Relaxed structures from a DFT study of these cases:
- P on Si's site with added H near the interface of HfO2/SiO2 on Si0.75Ge0.25(001) strained to Si
- P on Si's site near the interface of HfO2/SiO2 on Si0.75Ge0.25(001) strained to Si

They can include metastable forms and reference structures, such as a clean host or a free molecule. Learned potentials proposed many of the starting structures, and made any amorphous part.

A periodic cell (Ge22H5Hf33O130PSi99, charge +1, net moment 1 μB), relaxed in r2SCAN:
290
Lattice="10.8885 0 0 0 10.8885 0 1.0626 -0.3853 38.1647" pbc="T T T"
O 2.846 2.754 0.102
Si 4.052 3.852 0.213
O 8.317 8.122 0.151
Si 9.48 9.259 0.191
Si 1.594 1.739 0.315
Si 2.003 7.04 0.277
Si 4.079 9.376 0.268
Si 7.21 6.965 0.391
Si 7.507 1.786 0.469
Si 9.151 3.556 0.471
Ge 2.83 0.04 1.538
Si 0.251 8.124 1.494
Si 8.516 0.038 1.633
Si 5.684 2.758 1.601
Si 3.07 5.491 1.638
Ge 5.592 8.166 1.633
Ge 8.309 5.368 1.73
Ge 0.066 2.739 1.769
Si 4.299 1.359 2.922
Si 9.815 6.771 2.943
Ge 1.561 4.193 2.987
Si 1.522 9.505 2.961
Ge 7.024 9.597 2.961
Si 6.919 4.07 3.125
Si 4.336 6.789 3.104
Si 9.766 1.276 3.172
Ge 8.408 8.136 4.348
Si 5.613 0.023 4.374
Ge 2.937 2.715 4.359
Si 8.345 2.695 4.429
Si 0.198 5.486 4.435
Si 2.91 8.182 4.367
Si 5.653 5.448 4.507
Si 0.26 10.823 4.466
Si 6.976 1.346 5.748
Si 1.565 6.833 5.747
Si 1.591 1.344 5.797
Si 4.264 4.084 5.779
Si 9.734 4.073 5.776
Si 7.046 6.799 5.813
Si 4.285 9.527 5.761
Si 9.745 9.496 5.767
Ge 8.354 -0.024 7.137
Si 2.965 0.016 7.169
Si 0.213 2.71 7.155
Ge 5.612 2.692 7.154
Si 8.413 5.447 7.178
Ge 2.906 5.459 7.161
Ge 11.067 8.124 7.179
Si 5.655 8.161 7.152
Si 9.74 1.343 8.512
Si 1.545 4.083 8.541
Ge 7 4.094 8.541
Si 4.315 6.798 8.539
Ge 1.571 9.54 8.545
Si 7.005 9.491 8.54
Si 4.291 1.341 8.588
Si 9.726 6.773 8.608
Si 5.683 -0.036 9.917
Si 11.031 -0.024 9.917
Si 2.944 2.773 9.901
Si 5.626 5.444 9.949
Si 8.348 8.156 9.947
Ge 8.363 2.663 9.951
Si 11.113 5.424 9.961
Ge 2.96 8.145 9.973
Si 1.548 1.376 11.125
Si 9.705 4.091 11.272
Si 6.967 6.81 11.294
Si 4.365 9.527 11.307
Si 7.015 1.252 11.354
Si 4.315 4.078 11.356
Si 1.587 6.768 11.361
Si 9.692 9.505 11.351
Ge 2.947 0.096 12.521
Ge 11.054 2.637 12.555
Si 5.678 2.635 12.68
Ge 8.33 5.451 12.679
Si 11.088 8.148 12.689
Si 8.34 -0.073 12.817
Si 3.017 5.497 12.758
Ge 5.665 8.154 12.793
Ge 1.549 4.057 13.892
Si 1.586 9.614 13.867
Si 7.016 3.982 14.033
Si 4.291 1.333 14.068
Si 9.755 1.305 14.071
Si 9.725 6.814 14.077
Si 4.218 6.932 14.279
Ge 7.011 9.495 14.376
H 5.975 4.7 14.804
Si 2.645 2.506 15.244
Si 10.9 5.186 15.245
Si 0.526 0.191 15.317
Si 8.688 2.938 15.332
Si 3.186 8.817 15.344
Si 5.021 10.421 15.405
Si 8.246 7.784 15.643
O 1.586 1.363 15.743
O 9.794 4.076 15.791
O 7.099 6.581 15.861
P 5.535 6.925 16.207
H 0.781 5.803 16.344
O 3.071 3.317 16.582
O 8.13 2.192 16.67
O 11.149 10.265 16.715
H 5.274 -0.043 16.811
O 2.425 8.674 16.82
O 5.052 5.629 16.999
O 8.867 8.049 17.136
Si 1.239 9.386 17.698
O 6.458 3.651 17.958
Si 2.588 3.387 18.131
Si 7.812 2.768 18.156
O 1.058 3.973 18.227
O 10.037 5.912 18.158
Si 5.303 4.718 18.323
Si 9.768 7.493 18.384
O 11.185 8.269 18.388
O 9.201 3.487 18.635
O 2.686 1.91 18.749
O 3.822 4.237 18.792
Si 10.492 4.489 18.815
O 1.931 10.289 18.843
O 7.353 1.597 19.149
O 5.958 5.596 19.502
Si 2.057 0.775 19.701
O 8.975 7.728 19.8
O 0.563 1.313 20.063
O 6.651 10.115 20.141
Si 7.5 0.602 20.411
O 10.718 4.732 20.381
O 9.104 0.329 20.545
O 2.922 0.579 21.042
Si 6.393 5.203 21.017
Si 10.367 1.064 21.212
O 7.835 4.54 21.259
Si 9.19 8.006 21.392
Hf 5.998 8.833 21.477
O 5.284 4.163 21.616
O 6.389 6.682 21.699
O 10.375 8.965 21.705
O 7.068 1.239 21.821
O 3.257 5.768 21.822
Hf 9.72 4.484 22.008
O 4.152 8.242 22.042
O 10.021 2.442 22.07
O 7.858 8.603 22.218
O 2.849 3.15 22.331
O 9.319 6.603 22.253
O 1.551 7.708 22.3
Si 3.884 4.375 22.363
O 10.993 0.286 22.492
Si 3.014 7.196 22.527
O 5.382 10.298 22.74
Hf 3.147 1.042 22.958
O 11.295 4.835 23.31
Hf 0.684 9.241 23.271
O 2.571 9.965 23.446
Hf 7.58 6.661 23.515
Hf 6.573 0.864 23.709
O 4.898 1.974 23.755
O 1.577 1.815 23.883
O 3.831 4.613 24.017
O 6.469 5.025 23.98
Hf 10.423 1.542 24.122
O 8.859 4.878 24.118
O 8.4 1.993 24.173
O 3.343 7.218 24.203
O 5.877 7.632 24.218
Hf 1.839 3.831 24.336
Hf 4.431 9.204 24.289
O 11.463 7.834 24.809
Hf 10.429 6.042 24.902
O 10.63 10.602 24.891
O 8.736 7.47 24.961
Hf 5.035 5.933 25.146
O 6.215 10.156 25.053
O 3.709 0.342 25.213
Hf 7.498 3.619 25.175
O 10.994 3.081 25.415
O 1.377 5.485 25.634
O 6.576 1.678 25.716
Hf 4.539 2.206 25.889
O 2.709 3.011 26.057
O 5.582 4.019 26.087
Hf 2.151 7.323 26.166
O 3.71 8.778 26.189
O 6.701 6.269 26.483
O 3.755 6.031 26.668
O 8.596 9.772 26.689
O 9.786 5.995 26.776
Hf 6.81 -0.249 26.921
Hf 10.515 10.422 26.943
O 1.448 0.777 27.006
Hf 8.292 7.59 26.954
O 1.271 9.118 27.026
O 7.991 3.756 27.069
Hf 3.012 10.476 27.062
O 9.918 1.455 27.185
Hf 0.929 2.716 27.312
O 4.685 0.883 27.512
O 6.49 8.807 27.716
Hf 6.503 4.912 28.051
O 1.935 6.902 28.229
O 9.963 7.941 28.19
O 7.261 1.126 28.354
O 10.383 3.908 28.364
Hf 8.869 2.49 28.533
O 2.235 3.786 28.475
O 4.898 3.655 28.603
Hf 3.367 5.47 28.645
O 8.015 6.166 28.713
Hf 9.947 5.849 28.911
O 5.215 6.379 29.006
O 2.761 9.715 29.021
O 10.614 10.332 29.03
Hf 0.826 8.508 29.133
Hf 5.591 1.873 29.357
O 0.917 1.862 29.506
Hf 5.759 8.317 29.544
O 7.29 3.461 29.562
O 5.401 10.469 29.813
O 3.724 1.497 30.056
O 11.062 6.931 30.277
O 9.268 1.873 30.432
Hf 2.352 2.96 30.351
O 2.9 5.106 30.536
O 7.375 8.19 30.524
Hf 10.892 0.484 30.738
Hf 3.599 10.351 30.672
O 9.527 4.656 30.898
O 4.394 8.456 31.047
O 0.914 9.354 31.043
O 5.847 2.489 31.396
Hf 7.921 3.231 31.546
O 1.941 0.846 31.759
O 1.049 3.68 31.807
Si 10.569 4.493 32.111
Si 7.701 8.396 32.092
O 3.496 3.371 32.226
O 7.066 4.917 32.227
Hf 11.153 7.857 32.286
O 9.874 0.08 32.431
O 2.382 7.203 32.418
O 9.161 7.837 32.369
O 7.448 9.945 32.46
Hf 2.504 5.174 32.603
Si 4.824 2.589 32.665
O 7.801 1.699 32.796
O 11.223 5.803 32.782
O 6.49 7.581 32.911
O 3.208 9.826 32.859
Si 8.399 0.234 33.068
Si 2.742 0.464 33.143
O 4.254 1.11 33.053
O 4.714 5.931 33.093
Hf 4.046 7.94 33.108
O 9.752 3.571 33.213
Si 6.363 5.928 33.235
O 5.433 3.309 34.001
O 11.197 8.703 34.09
O 1.917 0.766 34.464
O 2.426 5.167 34.573
O 8.256 0.041 34.695
O 7.174 5.825 34.654
Si 9.97 3.417 34.867
O 3.41 7.586 34.977
O 11.498 2.872 35.218
O 8.787 2.485 35.424
O 9.628 4.892 35.422
O 9.254 7.45 35.406
O 3.481 2.528 35.496
Si 5.107 2.78 35.519
Si 10.756 8.114 35.511
Si 1.947 1.95 35.575
Si 8.48 6.04 35.6
Si 2.432 6.421 35.584
Si 7.798 1.218 35.697
O 6.187 1.55 35.668
O 11.817 6.955 35.895
O 5.44 3.772 36.782
O 10.808 9.19 36.769
O 1.848 1.259 37.045
O 2.845 5.837 37.059
O 7.865 5.963 37.109
O 8.115 0.741 37.206
H 5.796 9.564 37.23
H 10.732 3.622 37.333
O 4.029 7.889 37.975

A periodic cell (Ge22H5Hf33O130PSi99, charge +1, net moment 1 μB), relaxed in r2SCAN:
290
Lattice="10.8885 0 0 0 10.8885 0 1.0626 -0.3853 38.1647" pbc="T T T"
O 2.84 2.771 0.098
O 8.312 8.14 0.145
Si 4.047 3.867 0.211
Si 9.477 9.275 0.188
Si 1.59 1.755 0.316
Si 1.998 7.059 0.277
Si 4.07 9.397 0.267
Si 7.207 6.982 0.388
Si 7.502 1.806 0.471
Si 9.144 3.578 0.472
Ge 2.825 0.06 1.542
Si 0.246 8.143 1.495
Si 8.512 0.057 1.63
Si 5.678 2.78 1.604
Si 3.067 5.511 1.634
Ge 5.587 8.185 1.625
Ge 8.303 5.389 1.734
Ge 0.061 2.76 1.765
Si 4.292 1.382 2.925
Si 9.807 6.795 2.947
Ge 1.554 4.217 2.983
Si 1.515 9.527 2.965
Ge 7.016 9.62 2.956
Si 6.911 4.096 3.131
Si 4.33 6.812 3.1
Si 9.759 1.298 3.17
Ge 8.398 8.164 4.348
Si 5.608 0.046 4.374
Ge 2.927 2.741 4.358
Si 8.339 2.718 4.429
Si 0.194 5.509 4.434
Si 2.909 8.204 4.366
Si 0.252 -0.041 4.468
Si 5.643 5.478 4.513
Si 6.969 1.371 5.749
Si 1.562 6.857 5.744
Si 1.579 1.374 5.798
Si 4.251 4.109 5.78
Si 9.726 4.1 5.774
Si 7.032 6.837 5.818
Si 9.734 9.524 5.769
Si 4.279 9.553 5.762
Ge 8.343 0.003 7.146
Si 2.957 0.046 7.163
Si 0.2 2.738 7.161
Ge 5.601 2.716 7.153
Ge 2.897 5.485 7.166
Si 8.4 5.476 7.169
Ge 11.063 8.149 7.17
Si 5.65 8.204 7.17
Si 9.724 1.376 8.523
Si 1.53 4.11 8.549
Ge 6.987 4.127 8.533
Si 4.308 6.827 8.54
Ge 1.561 9.572 8.534
Si 4.281 1.365 8.589
Si 9.708 6.806 8.592
Si 6.995 9.543 8.574
Si 11.025 0.003 9.913
Si 2.937 2.794 9.899
Si 5.633 5.482 9.948
Si 11.077 5.455 9.95
Si 8.349 8.182 9.95
Si 5.663 0.02 9.962
Ge 8.336 2.698 9.957
Ge 2.956 8.188 9.959
Si 1.546 1.392 11.127
Si 4.293 4.13 11.338
Si 9.684 4.112 11.279
Si 1.547 6.817 11.312
Si 6.948 6.866 11.303
Si 4.38 9.522 11.324
Si 6.979 1.348 11.413
Si 9.68 9.548 11.354
Ge 2.95 0.097 12.508
Ge 11.032 2.644 12.544
Si 2.946 5.526 12.675
Ge 8.324 5.504 12.686
Si 11.095 8.194 12.687
Si 8.3 -0.046 12.809
Si 5.622 2.75 12.772
Ge 5.555 8.056 12.845
Ge 1.537 4.063 13.855
Si 1.646 9.601 13.893
Si 9.739 1.304 14.047
Si 4.266 1.329 14.075
Si 9.747 6.849 14.077
Si 7.004 4.1 14.152
Ge 6.975 9.48 14.314
Si 3.966 6.727 14.496
Si 2.61 2.5 15.225
Si 10.918 5.204 15.238
Si 0.514 0.18 15.305
Si 8.72 2.95 15.338
P 5.863 5.728 15.44
Si 3.247 8.818 15.418
Si 5.053 10.44 15.419
H 3.206 5.901 15.531
Si 8.242 7.84 15.608
O 1.53 1.386 15.742
O 9.808 4.098 15.796
O 7.043 6.691 15.837
H 0.785 5.816 16.347
O 3.074 3.286 16.564
O 8.197 2.159 16.661
O 11.124 10.264 16.709
H 5.325 0.007 16.812
O 5.267 5.35 16.843
O 2.433 8.719 16.866
O 8.828 8.01 17.13
Si 1.211 9.401 17.706
Si 2.607 3.382 18.111
O 6.501 3.478 18.054
Si 7.901 2.663 18.175
O 1.09 3.989 18.223
O 10.028 5.891 18.172
Si 5.379 4.597 18.296
Si 9.75 7.475 18.376
O 11.16 8.264 18.368
O 9.258 3.436 18.644
O 3.861 4.237 18.736
O 2.701 1.918 18.759
Si 10.52 4.475 18.822
O 1.88 10.305 18.862
O 7.489 1.445 19.117
O 6.006 5.547 19.434
Si 2.054 0.789 19.708
O 8.977 7.72 19.803
O 0.568 1.347 20.076
O 6.688 10.039 20.149
Si 7.556 0.51 20.426
O 10.743 4.71 20.389
O 9.155 0.241 20.608
O 2.928 0.568 21.039
Si 6.411 5.172 20.972
Si 10.398 1.039 21.235
O 7.848 4.504 21.234
Si 9.196 7.981 21.397
Hf 6.004 8.786 21.491
O 5.286 4.148 21.573
O 6.4 6.647 21.66
O 10.374 8.94 21.737
O 7.09 1.189 21.805
O 3.257 5.742 21.817
Hf 9.73 4.455 22.006
O 4.149 8.213 22.023
O 10.025 2.41 22.089
O 9.325 6.567 22.24
O 7.865 8.561 22.235
O 2.862 3.126 22.321
Si 3.896 4.352 22.347
O 1.552 7.681 22.306
O 11.059 0.272 22.5
Si 3.017 7.171 22.524
O 5.386 10.271 22.738
Hf 3.154 1.02 22.956
O 11.305 4.81 23.308
Hf 0.698 9.218 23.282
O 2.589 9.938 23.448
Hf 7.591 6.63 23.504
Hf 6.583 0.835 23.7
O 4.91 1.948 23.744
O 1.597 1.804 23.899
O 3.849 4.588 24.004
O 6.477 4.997 23.969
Hf 10.44 1.525 24.133
O 8.868 4.85 24.11
O 8.411 1.963 24.173
O 3.353 7.196 24.2
O 5.883 7.608 24.186
Hf 1.855 3.817 24.335
Hf 4.437 9.185 24.291
O 11.47 7.811 24.818
Hf 10.438 6.017 24.901
O 10.64 10.58 24.892
O 8.741 7.44 24.951
O 6.224 10.133 25.05
Hf 5.044 5.912 25.137
O 3.72 0.324 25.213
Hf 7.506 3.592 25.169
O 11.003 3.067 25.417
O 1.388 5.465 25.632
O 6.582 1.656 25.708
Hf 4.547 2.187 25.883
O 2.722 2.999 26.059
O 5.592 4 26.081
Hf 2.162 7.304 26.168
O 3.72 8.76 26.19
O 6.705 6.258 26.473
O 3.767 6.011 26.663
O 8.605 9.753 26.681
O 9.794 5.977 26.772
Hf 6.821 -0.263 26.917
Hf 8.301 7.572 26.946
Hf 10.523 10.404 26.947
O 1.456 0.762 27.003
O 1.282 9.104 27.026
O 7.999 3.741 27.061
Hf 3.02 10.461 27.062
O 9.925 1.438 27.181
Hf 0.941 2.702 27.314
O 4.691 0.873 27.511
O 6.498 8.795 27.713
Hf 6.511 4.9 28.043
O 1.948 6.888 28.228
O 9.975 7.928 28.181
O 7.268 1.113 28.349
O 10.39 3.895 28.361
Hf 8.877 2.477 28.529
O 2.242 3.774 28.477
O 4.906 3.648 28.6
Hf 3.381 5.455 28.646
O 8.022 6.156 28.703
Hf 9.955 5.836 28.909
O 5.226 6.369 29.003
O 2.769 9.705 29.022
O 10.62 10.319 29.029
Hf 0.836 8.495 29.132
Hf 5.598 1.863 29.354
O 0.924 1.849 29.503
Hf 5.767 8.308 29.542
O 7.298 3.451 29.555
O 5.409 10.462 29.811
O 3.731 1.49 30.054
O 11.069 6.92 30.273
O 9.275 1.864 30.429
Hf 2.357 2.95 30.354
O 2.908 5.096 30.536
O 7.384 8.186 30.522
Hf 10.898 0.474 30.738
Hf 3.608 10.344 30.672
O 9.533 4.651 30.892
O 4.402 8.45 31.044
O 0.919 9.346 31.042
O 5.85 2.487 31.391
Hf 7.926 3.225 31.543
O 1.946 0.841 31.757
O 1.052 3.674 31.805
Si 10.573 4.488 32.107
Si 7.707 8.389 32.09
O 3.497 3.363 32.227
O 7.071 4.911 32.224
Hf 11.159 7.851 32.287
O 9.879 0.076 32.432
O 2.387 7.197 32.414
O 9.167 7.828 32.365
O 7.456 9.937 32.463
Hf 2.509 5.168 32.604
Si 4.83 2.584 32.663
O 7.804 1.693 32.789
O 11.228 5.797 32.779
O 6.494 7.575 32.906
O 3.213 9.822 32.856
O 4.261 1.104 33.049
Si 8.404 0.23 33.07
Si 2.748 0.459 33.142
O 4.718 5.925 33.091
Hf 4.051 7.935 33.105
O 9.752 3.569 33.208
Si 6.368 5.922 33.233
O 5.437 3.308 33.998
O 11.2 8.705 34.085
O 1.922 0.766 34.462
O 2.429 5.17 34.573
O 8.258 0.045 34.697
O 7.178 5.822 34.651
Si 9.971 3.418 34.863
O 3.413 7.587 34.972
O 11.498 2.872 35.212
O 8.784 2.49 35.418
O 9.632 4.896 35.415
O 9.256 7.454 35.4
O 3.481 2.53 35.49
Si 5.107 2.784 35.517
Si 10.757 8.119 35.509
Si 1.948 1.952 35.572
Si 8.484 6.044 35.598
Si 2.434 6.425 35.584
Si 7.798 1.223 35.697
O 6.186 1.553 35.666
O 11.818 6.961 35.89
O 5.44 3.779 36.777
O 10.809 9.199 36.763
O 1.848 1.265 37.043
O 2.845 5.849 37.06
O 7.871 5.969 37.108
O 8.114 0.755 37.208
H 5.784 9.588 37.228
H 10.72 3.644 37.332
O 4.018 7.912 37.971

A periodic cell (Ge22H5Hf33O130PSi99, charge +1, net moment 1 μB), relaxed in r2SCAN:
290
Lattice="10.8885 0 0 0 10.8885 0 1.0626 -0.3853 38.1647" pbc="T T T"
O 2.844 2.752 0.102
Si 4.049 3.85 0.216
O 8.315 8.122 0.153
Si 9.479 9.258 0.194
Si 1.591 1.738 0.317
Si 2.001 7.04 0.279
Si 4.076 9.376 0.275
Si 7.208 6.965 0.394
Si 7.503 1.787 0.472
Si 9.147 3.557 0.477
Ge 2.826 0.04 1.544
Si 0.248 8.123 1.499
Si 8.513 0.038 1.636
Si 5.681 2.759 1.607
Si 3.067 5.49 1.641
Ge 5.59 8.165 1.637
Ge 8.305 5.368 1.737
Ge 0.063 2.738 1.772
Si 4.295 1.359 2.927
Ge 1.557 4.193 2.991
Si 9.811 6.772 2.95
Si 1.519 9.504 2.969
Ge 7.021 9.598 2.965
Si 6.914 4.072 3.134
Si 4.333 6.788 3.11
Si 9.762 1.276 3.177
Si 5.61 0.024 4.379
Ge 2.933 2.715 4.365
Si 8.342 2.696 4.435
Si 0.194 5.485 4.441
Ge 8.404 8.139 4.355
Si 2.909 8.181 4.376
Si 5.649 5.451 4.518
Si 0.256 10.823 4.474
Si 1.586 1.346 5.805
Si 6.972 1.346 5.755
Si 4.257 4.083 5.787
Si 9.73 4.075 5.784
Si 1.563 6.829 5.754
Si 7.042 6.807 5.824
Si 4.283 9.529 5.768
Si 9.74 9.497 5.777
Ge 8.348 -0.023 7.148
Si 2.963 0.018 7.175
Si 0.207 2.711 7.166
Ge 5.61 2.695 7.16
Ge 2.897 5.452 7.174
Si 8.409 5.451 7.187
Ge 11.063 8.12 7.185
Si 5.655 8.172 7.168
Si 9.73 1.348 8.522
Si 4.316 6.793 8.539
Ge 1.566 9.54 8.546
Si 4.29 1.343 8.594
Si 1.529 4.08 8.564
Ge 6.996 4.097 8.55
Si 9.725 6.772 8.619
Si 7.006 9.502 8.569
Si 5.689 -0.004 9.944
Si 11.022 -0.026 9.917
Si 2.938 2.764 9.911
Ge 8.37 2.683 9.966
Si 11.083 5.41 9.989
Si 5.633 5.459 9.959
Ge 2.956 8.136 9.963
Si 8.35 8.147 9.965
Si 1.535 1.365 11.133
Si 9.648 4.123 11.334
Si 7.012 6.768 11.322
Si 4.362 9.522 11.286
Si 7.008 1.315 11.39
Si 4.309 4.088 11.351
Si 1.565 6.776 11.355
Si 9.693 9.509 11.363
Ge 2.92 0.047 12.51
Ge 11.039 2.643 12.545
Si 5.627 2.674 12.73
Si 2.984 5.485 12.738
Si 11.074 8.132 12.706
Si 8.338 -0.05 12.808
Ge 8.175 5.321 12.831
Ge 5.7 8.164 12.75
Ge 1.537 4.044 13.9
Si 1.632 9.536 13.89
Si 4.247 1.283 14.033
Si 9.687 6.773 14.029
Si 9.771 1.294 14.068
Si 4.243 6.916 14.205
Ge 7.019 9.508 14.36
Si 6.68 3.762 14.551
Si 2.628 2.466 15.228
Si 10.882 5.191 15.24
Si 0.54 0.142 15.309
Si 8.715 2.888 15.406
Si 3.252 8.763 15.403
Si 5.04 10.419 15.409
H 5.762 3.046 15.548
P 5.818 5.753 15.463
Si 8.257 7.797 15.601
O 1.562 1.34 15.752
O 9.787 4.078 15.805
O 7.015 6.697 15.852
H 0.765 5.811 16.336
O 3.068 3.283 16.557
O 11.164 10.219 16.71
H 5.288 -0.014 16.806
O 8.308 2.089 16.777
O 5.107 5.518 16.86
O 2.461 8.643 16.859
O 8.854 7.989 17.116
Si 1.248 9.358 17.708
O 6.63 3.694 17.931
Si 2.639 3.359 18.116
Si 7.925 2.74 18.212
O 10.052 5.882 18.175
O 1.133 3.992 18.261
Si 5.389 4.675 18.257
Si 9.766 7.464 18.373
O 11.184 8.241 18.38
O 2.719 1.886 18.743
O 9.306 3.444 18.72
O 3.918 4.182 18.731
Si 10.566 4.49 18.855
O 1.928 10.271 18.852
O 7.343 1.635 19.213
O 5.965 5.608 19.436
Si 2.074 0.763 19.701
O 8.974 7.723 19.787
O 0.588 1.321 20.063
O 6.656 10.118 20.141
Si 7.519 0.592 20.431
O 10.789 4.771 20.416
O 9.128 0.323 20.515
O 2.94 0.565 21.041
Si 6.399 5.223 20.961
Si 10.379 1.066 21.199
O 7.844 4.562 21.208
Si 9.192 8.007 21.379
Hf 5.997 8.842 21.482
O 5.293 4.187 21.575
O 6.391 6.695 21.657
O 10.377 8.965 21.693
O 3.255 5.77 21.809
O 7.115 1.203 21.856
Hf 9.722 4.487 21.995
O 4.149 8.246 22.025
O 10.018 2.443 22.051
O 9.321 6.604 22.242
O 7.862 8.605 22.21
O 2.875 3.146 22.314
Si 3.898 4.381 22.343
O 1.55 7.71 22.293
O 10.993 0.287 22.484
Si 3.014 7.199 22.516
O 5.37 10.309 22.747
Hf 3.165 1.042 22.955
O 11.296 4.828 23.304
Hf 0.684 9.243 23.263
O 2.57 9.966 23.445
Hf 7.581 6.662 23.495
Hf 6.581 0.854 23.732
O 4.914 1.978 23.761
O 1.585 1.82 23.864
O 3.84 4.619 23.997
O 6.472 5.029 23.965
Hf 10.429 1.547 24.111
O 8.861 4.877 24.099
O 8.408 1.998 24.18
O 3.344 7.222 24.193
O 5.876 7.634 24.191
Hf 1.849 3.833 24.323
Hf 4.426 9.205 24.288
O 11.461 7.835 24.801
Hf 10.43 6.041 24.891
O 8.73 7.464 24.948
O 10.633 10.609 24.885
Hf 5.038 5.935 25.134
O 6.216 10.145 25.062
O 3.715 0.343 25.209
Hf 7.502 3.622 25.167
O 11.004 3.079 25.407
O 1.38 5.486 25.621
O 6.584 1.674 25.727
Hf 4.545 2.207 25.894
O 2.716 3.014 26.045
O 5.586 4.022 26.073
Hf 2.151 7.322 26.159
O 3.711 8.776 26.187
O 6.7 6.271 26.472
O 3.757 6.03 26.657
O 8.599 9.772 26.685
O 9.788 5.996 26.764
Hf 6.811 -0.252 26.93
Hf 8.294 7.588 26.944
Hf 10.518 10.426 26.938
O 1.453 0.779 27
O 1.272 9.119 27.02
O 7.994 3.758 27.061
Hf 3.014 10.475 27.06
O 9.923 1.458 27.184
Hf 0.932 2.718 27.304
O 4.689 0.877 27.512
O 6.497 8.801 27.717
Hf 6.504 4.912 28.041
O 1.935 6.9 28.221
O 9.965 7.939 28.183
O 7.268 1.124 28.358
O 10.387 3.912 28.357
Hf 8.873 2.494 28.531
O 2.24 3.783 28.468
O 4.903 3.646 28.584
Hf 3.366 5.47 28.637
O 8.016 6.167 28.702
Hf 9.948 5.851 28.905
O 5.215 6.374 28.999
O 2.762 9.716 29.018
O 10.615 10.332 29.024
Hf 0.826 8.509 29.129
Hf 5.596 1.874 29.357
O 0.92 1.862 29.502
Hf 5.762 8.311 29.545
O 7.291 3.465 29.557
O 5.404 10.464 29.808
O 3.728 1.497 30.054
Hf 2.354 2.959 30.348
O 11.064 6.932 30.272
O 9.272 1.877 30.428
O 2.904 5.104 30.529
O 7.376 8.184 30.526
Hf 10.894 0.485 30.734
Hf 3.603 10.349 30.668
O 9.528 4.659 30.893
O 4.396 8.454 31.044
O 0.912 9.355 31.039
O 5.847 2.495 31.393
Hf 7.923 3.234 31.544
O 1.942 0.848 31.755
O 1.05 3.683 31.801
Si 10.571 4.495 32.106
Si 7.703 8.395 32.093
O 3.496 3.372 32.223
O 7.068 4.919 32.227
Hf 11.155 7.859 32.286
O 9.875 0.083 32.427
O 2.384 7.204 32.414
O 9.163 7.837 32.369
O 7.451 9.945 32.457
Hf 2.505 5.176 32.6
Si 4.825 2.592 32.664
O 7.801 1.7 32.789
O 11.225 5.804 32.777
O 6.492 7.583 32.914
O 3.209 9.828 32.854
O 4.255 1.112 33.048
Si 8.401 0.236 33.066
Si 2.744 0.466 33.139
O 4.715 5.932 33.09
Hf 4.046 7.941 33.108
O 9.754 3.573 33.209
Si 6.364 5.929 33.237
O 5.432 3.311 34.001
O 11.197 8.703 34.09
O 1.919 0.768 34.46
O 2.427 5.169 34.569
O 8.257 0.045 34.693
O 7.174 5.825 34.655
Si 9.971 3.418 34.864
O 3.409 7.586 34.974
O 11.498 2.872 35.216
O 8.786 2.488 35.42
O 9.629 4.894 35.419
O 9.253 7.451 35.405
O 3.48 2.528 35.494
Si 5.107 2.781 35.52
Si 10.755 8.114 35.512
Si 1.947 1.95 35.574
Si 8.48 6.041 35.602
Si 2.432 6.421 35.584
Si 7.799 1.22 35.696
O 6.187 1.551 35.665
O 11.816 6.955 35.892
O 5.439 3.771 36.784
O 10.808 9.189 36.771
O 1.848 1.259 37.044
O 2.844 5.838 37.058
O 7.867 5.961 37.111
O 8.115 0.746 37.206
H 5.793 9.566 37.237
H 10.724 3.623 37.337
O 4.027 7.889 37.978
